Calculated properties

Crystal; Space group; System; Functional; Result
Na2Te2O7; Imma; N substituting for O (3-fold site), 1 in 28; r2SCAN; "lattice parameter along the a axis 7.262 Å; b 10.14 Å; lattice parameter c 7.477 Å; average distance from the impurity site to the 2 nearest atoms 2.006 Å; volume change per atom 0.537 %"
Pt9CuSn2; P4/mmm; Ag(Pt) defect (site 4 of 4), 1/18 substitution; PBEsol; DOS near EF (about ±0.4 eV) 0.694 states/eV per atom
PtNi3CuAl3; P4mm; Pd(Pt) defect, 1/4 substitution; r2SCAN; substitution energy 0.16 eV
Sr2H3NO6; P-62m; Si substituting for N, 16.7% Si; mBEEF; "cell spin magnetic moment 1 Bohr magnetons; maximum atom-resolved spin moment 0.055 Bohr magnetons"
zinc blende GaN; -; Mn(Ga) defect, 1/16 substitution; r2SCAN; "cell spin magnetic moment 4 Bohr magnetons; maximum atom-resolved spin moment 3.475 Bohr magnetons"
BaTlAs; P3m1; Cd(Tl) defect, 1/9 substitution; r2SCAN; substitution energy 0.39 eV
Nb2Mo2WAl; Cm; -; HSE06; enthalpy of formation -0.08 eV per atom
CaSn2S5; Pmmn; sheet, 3 layers; N12; EA 4.86 eV